Calculated properties

[harmonic transition-state theory on RPBE//rev-vdW-DF2] elementary step Ta(CH3CH(CH2)CH3)F4* → Ta(CH3C(CH2)CH3)F4* + H* over Al3Ta(110) with Al termination (remark: the barrier may be too low, as DFT didn't follow the whole path): log10 of the forward rate coefficient in s⁻¹ at 200 °C = 7.4, log10 of the forward rate coefficient in s⁻¹ at 300 °C = 8.4, log10 of the forward rate coefficient in s⁻¹ at 400 °C = 9.1, log10 of the reverse rate constant in s⁻¹ at 300 °C, per site at unit coverages = 11.5
[HSE06 on r2SCAN geometries] low-density non-crystalline InGaZnO4 (mass density 5.24 g/cm³), O atom (neighbours Ga at 1.79 Å (which has 4 O), Ga at 1.79 Å (4 O); 2.98 Å from the defect) at an O vacancy (charge +2; the missing O was bonded to 2 In and 2 Zn; nearest metals Zn at 2.3 Å, Zn at 3.1 Å, In at 3.1 Å and In at 3.2 Å) (remark: such values missed their lab check; a learned potential made the glass): C_Q (e²qQ/h) of ¹⁷O = -5.39 MHz, η (EFG) = 0.58
[binary-encounter-Bethe (BEB) theory on Hartree-Fock orbitals with an ωB97M-V threshold] gaseous TaI2, name: tantalum diiodide (remark: not checked against measurements; Hartree-Fock's electronic state may differ from DFT's; a ground state's spin is unsure): total electron-impact ionization cross section at 50 eV = 16.5 Å², total electron-impact ionization cross section at 70 eV = 16.2 Å², total electron-impact ionization cross section at 100 eV = 14.7 Å², total electron-impact ionization cross section at 200 eV = 10.8 Å², total electron-impact ionization cross section at 500 eV = 5.94 Å², total electron-impact ionization cross section at 1000 eV = 3.51 Å²
[r2SCAN+rVV10] α-cristobalite SiO2(101) with 4.9 single silanols per nm², reaction O-AlMe2* + N2O → O-AlMe(OMe)* + N2 (oxidant's insertion; following O-H* + AlMe3 → O-AlMe2* + CH4; the grafted Al is bonded to one O and one OH of the surface), 1.63 nm² cell: ΔZPE‡ (transition state minus adsorbed state) = -0.08 eV, difference in zero-point energy between the transition state and the separated reactants = -0.06 eV, zero-point correction to E_ads before reaction = 0.02 eV, ΔE_ZPE of the overall reaction, from separated reactants to separated products = 0.02 eV
[PBEsol] interstitial O atom at the boundary between fcc Cu grains meeting on (1 -4 1)/(-11 -4 5), asymmetric Σ27, 35.4°, site ranked 83 of 91 by stability with a machine-learned interatomic potential (1 = most stable), 1.23 solute atoms/nm² (remark: not checked against measurements): solute energy relative to that at its most favourable site in bulk Cu (negative values indicate a segregation tendency) = -0.26 eV
[RPBE ΔSCF on r2SCAN+rVV10 geometries] Ru(0001) with one hcp-bound O atom per four top-layer Ru atoms (2×2 periodicity), N atom (in N2; bonded to N, and to Ru of the surface) of reacted N2O (split into N2 (on Ru) and O (on Ru)), areal coverage of 0.99 per square nanometer (remark: not checked against measurements; other products may be lower): core-level N 1s binding-energy shift (relative to N bonded to N and O in gaseous N2O, after adding the adsorbate-free surface's work function) = -7.06 eV
[scalar-relativistic r2SCAN] pair of neutral He and Sb atoms in vacuum, lab energies for He on stationary Sb, classical scattering off the repulsive wall of the lowest electronic state found (remark: not checked against measurements): nuclear stopping cross-section εn at an incident energy of 103 eV = 11.6 eV Å², nuclear stopping cross-section εn at an incident energy of 310 eV = 17.2 eV Å², nuclear stopping cross-section εn at an incident energy of 1033 eV = 23.1 eV Å², nuclear stopping cross-section εn at an incident energy of 3099 eV = 25.8 eV Å²
[r2SCAN+rVV10] bare W(110), C atom (in CH3; bonded to 3 H, and to 3 W of the surface) of the adsorbed product of the step AlMe3 → AlMe2* + Me*, coverage 0.88 per nm² (remark: the product may have lower forms): C–H bond length = 1.12 Å, shortest adsorbate–surface C–W distance = 2.28 Å, maximum C–W bond distance to the substrate = 2.42 Å, height above the topmost non-hydrogen atom of the adsorbate-free surface = 1.7 Å
[HSE06 on r2SCAN geometries] amorphous In-Ga-Zn oxide (In:Ga:Zn = 1:4:1), O atom (bonded to 1 In and 2 Ga; 3.56 Å from the defect) at interstitial H (charge -1; as H on metal; nearest metals Ga at 1.6 Å, Ga at 2.9 Å, Ga at 3.1 Å, In at 3.2 Å and In at 3.2 Å) (remark: such values missed their lab check; a learned potential made the glass; usually not the lowest form at this charge; includes a lasting rearrangement of the glass): C_Q (e²qQ/h) of ¹⁷O = 4.60 MHz
[PBEsol on r2SCAN geometries] extra lithium atom in a borosilicate glass with four B to 15 Si atoms, average of the lowest-energy sites of the cells (remark: not checked against measurements; the glass is a bond-switching model; charge or spin leaves the guest in some cells): ε(+1/0) − Ev = 4.88 eV
[RPBE on rescaled r2SCAN geometries] Os (P63/mmc), free-standing 0.44 nm diameter [2-1-10] nanowire, 3 atoms per repeat (remark: not checked against measurements): energy per atom relative to the bulk crystal at 0 K = 2.803 eV atom⁻¹, excess energy normalized by the nominal surface area at 0 K = 3.48 J m-2
[r²SCAN] Ag substituting for Ru at the Σ3 (112)[1-10] symmetric tilt grain boundary in CsCl-type RuAl, substituting on the most open Ru site, one solute atom per 0.87 nm² (remark: not checked against measurements; the host has moments that may be an artifact): energy of the segregated solute minus that of the solute on a substitutional site in bulk RuAl = -0.01 eV
[CCSD(T)//PBE0-D3(BJ)] gas-phase reaction BCl2(NEtMe) → BCl(NEtMe) + Cl (remark: not checked against measurements): BDE_298 = 496.4 kJ mol⁻¹
[RPBE ΔSCF on r2SCAN+rVV10 geometries] bare CoSi2(111), ending in a Si-Co-Si trilayer, S atom (in OS; bonded to O, and to Co and Si of the surface) of reacted SOCl2 (split into OS (on Co and Si) and 2 × Cl (on Co and Si)), coverage 0.91 per nm² (remark: its lab check passed, but had no case like this; other products may be lower): S 2p3/2 binding energy (referenced to the Fermi level, calibrated to one measured line) = 163.01 eV
[LAK on r2SCAN geometries] non-crystalline In–Ga–Zn oxide with [In]:[Ga]:[Zn] = 5:1:3, O atom (bonded to 1 In, 1 Ga and 2 Zn; 3.51 Å from the defect) at an O vacancy (charge +2; the missing O was bonded to 1 Ga and 2 Zn; nearest metals Zn at 2.4 Å, Zn at 2.5 Å, Ga at 2.7 Å, In at 2.9 Å and Ga at 3.4 Å) (remark: such values missed their lab check; a learned potential made the glass): C_Q (e²qQ/h) of ¹⁷O = -3.85 MHz
[HSE06] diamond-cubic germanium (Fd-3m, cubic), Sb_Ge-H_i associate, at the measured lattice, charge 0, C3v symmetry, local vibrational mode: the 2nd highest of 2, a bend or wag of H across its bond to Ge, 2-fold degenerate (remark: the cell may be too small): harmonic wavenumber for a supercell of 64 lattice sites with single-k-point sampling = 832 1/cm
[r2SCAN with semicore states] non-crystalline In–Ga–Zn oxide with [In]:[Ga]:[Zn] = 2:1:3, O atom (bonded to 2 In and 2 Zn at 1.98 to 2.21 Å), quenched, defect-free, sample ID 1 (remark: such values missed their lab check; a learned potential made the glass): C_Q (e²qQ/h) of ¹⁷O = 2.15 MHz
[rev-vdW-DF2//r2SCAN+rVV10] H-covered Si(001)-2×1, reaction H* + H* → H2(g) (recombinative desorption) at facing atoms of two dimer rows (Ge-H and Ge-H), 2.36 nm² cell (remark: r2SCAN+rVV10 missed its lab check on barriers; the path was followed in a higher electronic state): Ea = 1.75 eV, barrier for the back reaction of the adsorbed products = 0.18 eV
[LDA] TiO2:Zr (rutile, 4 Zr_Ti in 8 f.u.), one SQS realization, zero-stress geometry, s.g. Cm, axes in the parent rutile setting with a ≤ b (remark: not checked against measurements; undoped rutile TiO2 comes out much too soft; includes local shifts around the defects): mean polar off-centring of titanium along the a axis = 0.035 Å, average polar displacement of Ti along b = 0.035 Å, polar displacement parallel to c averaged over titanium sites = 0.016 Å
[HSE06] diamond cubic silicon (Fd-3m, cubic), N_i-O_i associate, lowest-energy structure taken separately for each charge (remark: a charge isn't stable at this strain): ε(+1/-1) − E_VBM at -2% (001) biaxial strain, lowest-energy orientation = 0.941 eV, ε(+1/-1) − E_VBM at +2% (001) biaxial strain, lowest-energy orientation = 0.890 eV
[transition-state theory on r2SCAN+rVV10] single Mo adatom on Ru_1ML/Mo(110) (pseudomorphic) (remark: not checked against measurements; the added element's arrangement is assumed; the prefactor is assumed, and may be tenfold off): Γ_hop per path in the easiest direction at 25 °C = 64 s⁻¹, Γ_hop per path in the easiest direction at 100 °C = 13000 s⁻¹, Γ_hop per path in the easiest direction at 250 °C = 6e+06 s⁻¹, Γ_hop per path in the easiest direction at 400 °C = 1.9e+08 s⁻¹
[r²SCAN] V_O near the a-SiO2/a-InGaZnO4 interface, 0.8 Å deep in the a-InGaZnO4 layer measured from interface 1, bonded to 1 Ga, 1 In and 1 Si (remark: one site in one model; shallow levels aren't counted; a lower structure may be missing): q for E_VBM ≤ EF ≤ E_CBM in a-InGaZnO4 = 2 e
[PBE0-D3(BJ)] gaseous SbMe2(vinyl): shortest center-to-ligand Sb-C distance = 2.135 Å, maximum Sb-C distance between the central atom and its ligands = 2.157 Å, q_IAO of the central Sb = 0.75 e, QTAIM charge on the central Sb = 1.11 e
[transition-state theory on optB88-vdW//r2SCAN+rVV10] amorphous HfO2 with 6.7 OH per 100 Å² of surface, reaction MoO2Cl2 → MoO2Cl* + Cl* at a full inhibitor layer of acetylacetone (enol) (bound by Hacac + OH* → C5H7O2* + H2O; 3.3 per nm²), 10 Pa gas pressure, 1.19 nm² cell (remark: not checked against measurements; a surface atom is drawn up, over an unknown barrier; from a constrained structure, not a true saddle; one patch of a glass that a learned potential made; the product can fall back, so it assumes a further step that takes 1 s; the top may be a constrained point on the way into the layer; with estimated vibrations): log10 of net reaction events per site per second at 250 °C, disregarding competing reactions = -10.6, log10 of net reaction events per site per second at 400 °C, disregarding competing reactions = -11.3, log10 of net reaction events per site per second at 550 °C, disregarding competing reactions = -11.7
[r2SCAN+rVV10//rev-vdW-DF2] reaction HfBr* → Hf* + Br* on Si-terminated HfSi(210) (axes b < c < a) (remark: this method puts whole depositions too far uphill): surface reaction energy ΔE, each adsorbate in its own cell = 1.15 eV
[transition-state theory on optB88-vdW//r2SCAN+rVV10] amorphous TiO2 with 4.1 OH per 100 Å² of surface, MoCl5 adsorbed on a full inhibitor layer of butanethiol (bound by BuSH + OH* → C4H9S* + H2O; 2.7 per nm²), less one molecule per cell,, simulation cell cross-section 1.46 nm² (remark: not checked against measurements; one patch of a glass that a learned potential made; with estimated vibrations): Arrhenius activation energy for molecular desorption (400 °C) = 1.73 eV, log10 of the first-order rate constant for molecular desorption in s⁻¹ at 250 °C = 1.9, log10 of the first-order rate constant for molecular desorption in s⁻¹ at 400 °C = 5.6, log10 of the first-order rate constant for molecular desorption in s⁻¹ at 550 °C = 8.0
[LC-ωPBE-D3(BJ)/SMD//B3LYP-D4] reaction Si(SiH3)F2-SiH3 + HF (Si-Si cleavage, aqueous, Si cluster model), 1 further explicit water, etchant at 1 mol/L, direct path with no adduct (remark: this method missed its lab check): relative Gibbs energy of the pre-reactive complex (25 °C, separated reactants as zero) = 24.9 kJ mol⁻¹, ΔG(separated reactants → TS, 25 °C) for concerted Si–F formation, Si–Si cleavage and 2 H transfers = 129.1 kJ mol⁻¹, relative Gibbs energy of the post-reaction complex (25 °C, separated reactants as zero) = -88.1 kJ mol⁻¹
[HISS] dangling bond of Si3≡Si• type near the Si(001)/Al2O3 interface, 0.5 Å into the Si from interface 2, the lower (001) face of Si against Al2O3, total charge 0, reaction: Si• + HF → Si-F + H (remark: one path at one site in one model; the released atom ends up bonded, not free; an end point may not be fully relaxed; the path dips below its end; the products have a lower arrangement; not checked against measurements): final-state energy, EFS, with the bare neutral dangling bond and HF in the gas phase as the energy zero = -0.38 eV
[scalar-relativistic Hartree-Fock] pair of neutral Ar and Os atoms in vacuum, lowest electronic state found, relative to the separated-atom limit (remark: not checked against measurements; lacks spin-orbit coupling, which matters here): E_int at R = 2.8 Å = 0.599 eV, E_int at R = 3 Å = 0.394 eV, E_int at R = 3.25 Å = 0.229 eV
[RPBE + defect scattering theory] cubic metallic rhodium (Fm-3m, cubic), off-center B on Rh's site: specific residual resistivity (dilute limit) = 3.63 μΩ cm per at.%
[r²SCAN] orthorhombic nickel monosilicide (Pnma, orthorhombic), vacancy-mediated iron diffusion, at a Ni lattice site with a paired Ni vacancy, cell axes ordered b < a < c: Bader charge on Fe in the most stable configuration = -0.48 e, m_Fe, lowest-energy state = 0.0 μB, ΔV_rel (ground state) = -5.1 Å³, nearest iron-silicon separation in the lowest-energy state = 2.24 Å, nearest iron-nickel separation in the lowest-energy state = 2.65 Å
[r²SCAN] orthorhombic ScNiP (Pnma, orthorhombic), r²SCAN geometry, b < a < c setting (remark: its Fermi surface is small, so slight doping could change this greatly): Sharvin conductance per unit area through the (001) plane = 0.0226 ×10¹⁵ S/m², Sharvin conductance per unit area through the (100) plane = 0.0187 ×10¹⁵ S/m², Sharvin conductance per unit area through the (010) plane = 0.0369 ×10¹⁵ S/m², Sharvin conductance per unit area through the (110) plane = 0.0336 ×10¹⁵ S/m², Sharvin conductance per unit area through the (101) plane = 0.0218 ×10¹⁵ S/m², Sharvin conductance per unit area through the (011) plane = 0.0344 ×10¹⁵ S/m²